Computed values

TASK gives O vacancy in the vicinity of the a-InGaZnO4/a-SiO2 interface (model no. 2) (within non-crystalline InGaZnO4, 6.4 Å from interface no. 2) (remark: one site in one model; one charge is only metastable; the glass itself may hold the carrier; includes a wider rearrangement of the stack; a lower structure may be missing; the same calculation in HSE06 missed its lab check) a transition level above valence band of amorphous InGaZnO4 (+2/0) of 2.60 eV.